Computed values

Q: What does HSE06 at r2SCAN's lattice give for an oxygen–fluorine defect pair (Oᵢ–Fᵢ) in elemental silicon (charge -1, Cs symmetry, local vibrational mode: the highest of 2, an asymmetric Si-O-Si stretch)?
A: The ω_harm (64-site cell, 1 k-point) is 1010 cm⁻¹.

Q: What does GGA-PBEsol give for the band of the O-H stretch of OH bonded to Hf (the highest in wavenumber of 3 such; one mode per cell) at the reacting site before the step Hf-O-H* + SiH3(NiPr2) → Hf-O-SiH3* + HNiPr2 (earlier: HfCl4 binds at O-H and loses Cl as HCl, then H2O replaces the grafted group's Cl with OH, releasing HCl (three times)) on α-cristobalite SiO₂(101) with a single-silanol density of 4.9 nm⁻² (simulation cell of 1.6 nm²) (remark: such values missed their lab check in r2SCAN+rVV10)?
A: The harm. freq. is 3828 cm⁻¹.